- trigonal ordered ZnSe0.2S0.8 (P3m1): r²SCAN maximum phonon frequency 340 cm^-1, frequency of the highest longitudinal optical (LO) mode at the Γ point 340 cm^-1, arithmetic mean of the phonon frequencies 200 cm^-1, Debye temperature from the first moment of the phonon density of states 383 K, maximum phonon gap width Δω_max 21 cm^-1, E_ZPE 37.1 meV per atom
- weberite-type La3TaO7, electrons in the conduction band: r2SCAN + SOC Seebeck coefficient S at T = 900 K and doping concentration 1e+18 cm⁻³ -740 μV/K, Seebeck coefficient S at T = 900 K and doping concentration 1e+19 cm⁻³ -541 μV/K, Seebeck coefficient S at T = 900 K and doping concentration 1e+20 cm⁻³ -343 μV/K, Seebeck coefficient S at T = 900 K and doping concentration 1e+21 cm⁻³ -147 μV/K
- rhombohedral YbOCl (R-3m), at 600 K: r2SCAN+rVV10 cubic anharmonic force as a percentage of the harmonic force at classical thermal displacements 22, percent 4-phonon contribution to τ⁻¹ of heat-carrying phonons 8, Wigner coherence term as a percentage of total κ_L 2
- monoclinic ordered AgInTe0.5Se1.5 (C2), positive charge carriers (holes): HSE06 + SOC Seebeck coefficient S at T = 900 K and doping concentration 1e+18 cm⁻³ 569 μV/K, Seebeck coefficient S at T = 900 K and doping concentration 1e+19 cm⁻³ 454 μV/K, Seebeck coefficient S at T = 900 K and doping concentration 1e+20 cm⁻³ 268 μV/K, Seebeck coefficient S at T = 900 K and doping concentration 1e+21 cm⁻³ 118 μV/K
- rhombohedral Zn3InAlO6 (R3m): r²SCAN powder d_eff 1.12 pm/V, d_max for E(2ω) ∥ E(ω) 2.51 pm/V, Miller's ratio 0.048 pm/V
- trigonal ordered Mg0.2Zn0.8S (P3m1), at 600 K: r²SCAN phonon frequency below which 50% of the heat is carried 51 cm^-1, phonon frequency below which 90% of the heat is carried 116 cm^-1
- tetragonal LaIrIn5 (P4/mmm): r²SCAN plasma frequency along the a axis 5.0 eV, Drude plasma energy ħω_p in the c direction 4.0 eV
- BaNd2FeS5 (I4/mcm): r²SCAN percent expansion of the a axis for 1% volume expansion 0.33, % change in c per 1% change in cell volume 0.33